Computed values

With r²SCAN+SOC, we obtain for tetragonal LaRhSn₃ (space group I4mm, #107) an electronic density of states near the Fermi level (within about 0.4 eV) of 0.348 states/eV per atom.
Calculations on a Si-on-Al substitution (SiAl) in tetragonal HfGaAl₂ (space group I4/mmm, #139) (on 1 of 18 sublattice sites) with DFT (PBEsol) yield an electronic density of states near the Fermi level (within about 0.4 eV) of 0.281 states/eV per atom.
With BEEF-vdW, we obtain for neutral N in an interstitial position (Nᵢ) in tetragonal Pt₄Cu₃Sn (space group I4/mmm, #139) (32-atom supercell) an electronic density of states near the Fermi level (within about 0.4 eV) of 0.391 states/eV per atom.
With r²SCAN+D3(BJ)-ATM, we obtain for a neutral vacancy on the Ca sublattice (VCa) in rhombohedral Ca₃LaY₃Te₈ (space group R3̄m, #166) (30-atom supercell) an electronic density of states near the Fermi level (within about 0.4 eV) of 0.260 states/eV per atom.
Calculations on monoclinic La₄PtAu₂Pb (space group Cm, #8) with DFT (r2SCAN) yield an electronic density of states near the Fermi level (within about 0.4 eV) of 0.782 states/eV per atom and a mixing enthalpy with respect to Pmm2 La₄Au₃Pb and Pmm2 La₄Pt₃Pb of 0.134 meV per atom.
With r²SCAN+SOC, we obtain for a Li-on-Zn substitution (LiZn) in tetragonal AuCu₂Zn (space group P4/mmm, #123) (on 1 of 8 sublattice sites) an electronic density of states near the Fermi level (within about 0.4 eV) of 0.290 states/eV per atom.
With DFT (PBEsol), we obtain for a Zr-on-Ti substitution (ZrTi) in monoclinic TiAl₃ (space group C2/m, #12) (on 1 of 9 sublattice sites) (remark: doubtful: it relaxed to a cell whose proportions differ from the given one's by over 8%) an electronic density of states near the Fermi level (within about 0.4 eV) of 0.561 states/eV per atom.
Calculations on Au5Sn (space group R32) with DFT-LDA yield an electronic density of states near the Fermi level (within about 0.4 eV) of 0.281 states/eV per atom.